Q: What does r²SCAN give for the (30-1) surface of Mg3Sc2GeS4 (space group C2/m)?
A: The γ_surf is 0.53 J/m².

Task: estimate the HSE06 result for W2Se3S (space group P63/mmc).
Answer: computed min. direct gap 1.78 eV and computed band-gap energy (incl. SOC) 1.40 eV

Q: What does r2SCAN+rVV10 give for Gd4Bi2O (space group Pmmn)?
A: The volume is 25.7 Å³ per atom.

Q: What does r²SCAN give for Ga3Al5Ge6SiAs9 (10-3) (space group Cm)?
A: The γ_surf is 0.75 J/m².

Task: estimate the HSE06 result for Ca2ScAlO5 (space group Pnma).
Answer: volume 12.7 Å³ per atom

Q: What does r²SCAN give for La6AgSb5 (space group I4/mmm) (remark: the magnetic order is undecided)?
A: The magnetic moment per atom is 0.04 Bohr magnetons per atom.

Q: What does r²SCAN give for Sr3Lu4O9 (space group R3)?
A: The density ρ is 7.49 g/cm³, the decomposition energy (negative if stable) is 67 meV atom⁻¹ and the cohesive energy Ec is 6.50 eV per atom.

Task: estimate the r²SCAN result for RhPt5Ge2 (space group P-1).
Answer: magnetic moment per atom 0.00 Bohr magnetons per atom

Task: estimate the r2SCANh result for ZnGa14GeN16 (space group P-42m).
Answer: volume 11.3 Å³ per atom

Q: What does r²SCAN give for ZnBeGaPN4 (230) (space group Pc) (remark: may be polar)?
A: The γ_surf is 1.71 J/m².

Q: What does r²SCAN give for Zr6RuO (space group P-1)?
A: The density ρ is 7.19 g/cm³, the decomposition energy (negative if stable) is 56 meV atom⁻¹, the cohesive energy Ec is 6.30 eV per atom and the electronic density of states at the Fermi level N(EF) is 0.47 per eV per atom.

Q: What does r2SCAN+rVV10 give for Ba2WO3F4 (100) (space group Cc)?
A: The γ_surf is 0.69 J/m².

Q: What does HSE06 give for Ga20Nb4SiO40 (space group C2/m)?
A: The computed bandgap is 1.90 eV.

Task: estimate the r²SCAN result for Cr23C6-type Fe23B6 (space group Fm-3m).
Answer: magnetic moment per atom 1.98 Bohr magnetons per atom

Q: What does r²SCAN give for SrCu2GeSe4 (space group P3121)?
A: The volume is 24.1 Å³ per atom.

Task: estimate the PBEsol result for KZr4N5 (space group R-3m).
Answer: shear modulus 100 GPa and Young's modulus E 252 GPa